DFT results

Formula	Symmetry	Theory	Density of states N(E) averaged over approximately E$_{F}$ ± 0.4 eV [states/eV per atom]
Ba4BiSe2	I41/amd	LDA	0.696
TiHf$_{2}$TaSe$_{8}$	P2/m, no. 10	optB88-vdW	0.367